First-principles data

Q: What does GGA-PBE give for the (111) surface of Ni (Fm-3m) (4.1 Å film)?
A: The net magnetic moment is 0.70 μB/atom.

Q: What does LDA give for vanadium(IV) oxide(R)?
A: The net magnetic moment is 0.33 μB/atom.